formula; space group; functional; lowest optical-branch frequency at the BZ center (negative for an imaginary mode) [1/cm]
TaRuAu; I4mm; MACE-MPA-0 (machine-learned potential); 96.56
La₆In₂Al; P-62m, hexagonal; GGA-PBEsol; 36.21
LaIrGe; P63/mmc; PET-OMAD-S (machine-learned potential); 28.63
Rh₄Ni; R-3m, rhombohedral; GGA-PBEsol; 82.79
In8Te2Se3S3; Cm; rVV10; 28.71
Nb₄W₂Mo₃; P-3m1, trigonal; MACE-MPA-0 (machine-learned potential); 112.8
Y₅PtS₄; I4/mmm, tetragonal; SevenNet-l3i5 (machine-learned potential); 36.61
Nb₂CuSi₂; Immm, orthorhombic; PET-OMAD-S (machine-learned potential); 119.8
Ge₅Si; C2/m, monoclinic; PET-OMAD-S (machine-learned potential); 60.46
AuGaTe₃; P-1, triclinic; PET-OMat-S+D3(BJ) (machine-learned potential); 40.08
TiV5W6; Immm; PET-OMAD-S (machine-learned potential); 111.0
Ir₄Ni; R-3m, rhombohedral; GGA-PBEsol; 69.58
Fe₄PdNi₇; P-1, triclinic; PET-OMat-S (machine-learned potential); 99.88
Co₄Pt₅Ni₄; I4/m, tetragonal; EAM (force field); 64.90
Pt₄Cu; R-3m, rhombohedral; GGA-PBEsol; 40.12
Hf4Zr3Ti; Pmn21; GGA-PBEsol; 48.59
La2Pd6Al; P-3m1; SevenNet-l3i5 (machine-learned potential); 71.28
Pt4PdNi5; P4/mmm; GGA-PBEsol; 49.26
HfPtPd₂; Cmcm, orthorhombic; PET-MAD-S 1.6 (machine-learned potential); 78.73
Cd₃Zn₂SeTe₄; I-4m2, tetragonal; MACE-MPA-0 (machine-learned potential); 28.47
La₂Ni₃Si₂; C2/m, monoclinic; PET-OMat-S (machine-learned potential); 70.13
Ba₅Sr₂Au₂; P-3m1, trigonal; GGA-PBEsol; 13.47
SrVZnF6; P312; GGA-PBEsol; 91.29
Pt₂Pd₇; P-31m, trigonal; GGA-PBEsol; 83.47